When monoclinic PbCdSn₂Se₄ (P2/m) (+1.6% biaxial strain in the (001) plane) is calculated with r2SCAN, the lowest optical phonon at the zone centre (negative if imaginary) is -34.10 cm⁻¹.